First-principles data

Within HSE06, on the structure from r2SCAN+rVV10, Pb2ZnO2Cl2 (space group C2/m) is found to have a high-frequency dielectric constant (HSE06) of 4.53.